| Crystal | Symmetry | Theory | Result |
|---|---|---|---|
| ZnPt4Mn3 | Pmmm, orthorhombic | r2SCAN + SOC | magnetic anisotropy constant 1.21 MJ/m³; magnetic anisotropy energy 0.29 meV per magnetic atom; magnetic anisotropy field 6.3 T; magnetic hardness parameter 2.58; bound on the energy product 45 kJ/m³; spin magnetisation 0.48 T |
| C16H12N2O5Pb | C2/c, monoclinic | r2SCAN+rVV10 shifted to the HSE06 gap | refractive index at long wavelengths 1.81; electronic permittivity 3.29; refractive index at 589 nm 1.87; birefringence at long wavelengths 0.395; birefringence at 589 nm 0.463; Abbe number 18 |
| AcIO5 | C2/c, monoclinic | r2SCAN shifted to the HSE06 gap | onset of direct absorption at 1 per μm 3.97 eV; calculated onset above band gap 0.83 eV; onset of direct absorption at 10 per μm 4.62 eV; direct absorption at 589 nm 0.00 per μm; efficiency of an ideal solar cell 0.5 μm thick by direct absorption 0.2 % |
| C16H14CaO8 | C2/c, monoclinic | r2SCAN+rVV10 | nearest neighbours (H–O) 0.97 Å; nearest neighbours (H–C) 1.08 Å; nearest neighbours (C–O) 1.22 Å; nearest neighbours (C–C) 1.38 Å; nearest neighbours (Ca–O) 2.35 Å |
| Th2NaRb3S6 | C2/m, monoclinic | r2SCAN+rVV10 shifted to the HSE06 gap | onset of direct absorption at 1 per μm 4.04 eV; calculated onset above band gap 0.15 eV; onset of direct absorption at 10 per μm 4.21 eV; direct absorption at 589 nm 0.00 per μm; efficiency of an ideal solar cell 0.5 μm thick by direct absorption 0.0 % |
| FrAgInF6 | P-1 | r2SCAN | nearest neighbours (In–F) 2.02 Å; nearest neighbours (Ag–F) 2.06 Å; nearest neighbours (Fr–F) 3.08 Å |
| WMn2O5 | C2/c, monoclinic | r2SCAN+U | distance to the next valence band of its spin 0.14 eV |
| ZrMgSc | P4/nmm, tetragonal | r2SCAN | nearest neighbours (Mg–Mg) 3.12 Å; nearest neighbours (Sc–Zr) 3.17 Å |